Computed values

Ir₃NiFe₆ in R3m, rhombohedral by r²SCAN → calculated band gap Eg 0.00 eV
Ca₃N₂ (calcium nitride) in P6₃/mmc, hexagonal by r²SCAN → calculated band gap Eg 1.09 eV [observed: Ca3N2 (α, anti-bixbyite, Ia-3): band gap = 1.55 eV]